Calculated properties

[r2SCAN] Pd3 Se1 (Cmcm): formation energy = -0.20 eV per atom
[OFR2] Ti2SnC MAX phase (P63/mmc) (remark: doubtful: it includes the strain energy of another functional's geometry): formation energy = -0.83 eV per atom
[PET-OMat-S (machine-learned potential)] Cd2ZnHgS4 (Pm), 1 + 1 superlattice: formation energy = -0.54 eV per atom
[PBEsol] CoIr2PdSi2Ge2 (P1), 2 + 2 superlattice: formation energy = -0.57 eV per atom
[r2SCAN] Nb2MoCu (P4/mmm): formation energy = 0.01 eV per atom
[r2SCAN] Mo3 Nb2 Ta1 (Cmmm): formation energy = -0.15 eV per atom
[r²SCAN+D3(BJ)] Ir4 V1 W1 (P2/c), (2+2) SL: formation energy = -0.33 eV per atom
[PBEsol] Br4 Mn1 Rb2 (I4/mmm) (remark: not the ground state): formation energy = -1.45 eV per atom
[PBEsol] Co2 Cu1 Ru3 (P3m1): formation energy = 0.14 eV per atom
[MACE-MPA-0 (machine-learned potential)] cubic BZO (Pm-3m): formation energy = -3.38 eV per atom [experiment: formation enthalpy = -1769 kJ/mol (cubic, 298 K)]
[LDA] BaCaHg2Ge2 (P-6m2), 2 + 2 superlattice (remark: doubtful: it includes the strain energy of another functional's geometry): formation energy = -0.69 eV per atom
[r2SCAN] Ti3Pt (Pm-3n): formation energy = -0.70 eV per atom
[MACE-MPA-0 (machine-learned potential)] Ge1 Na4 O6 Si1 (Cm), (1+1) SL: formation energy = -2.21 eV per atom
[r²SCAN+rVV10] Al1 Co1 Fe1 Ga1 Ir2 Mn2 (P-4m2), (2+2) SL (remark: doubtful: it includes the strain energy of another functional's geometry): formation energy = -0.42 eV per atom
[r2SCAN] Al1 Ba1 H1 Sn1 (P3m1): formation energy = -0.62 eV per atom
[optPBE-vdW] Pt6AlGa (R-3m), 2 + 2 superlattice (remark: doubtful: it includes the strain energy of another functional's geometry): formation energy = -0.52 eV per atom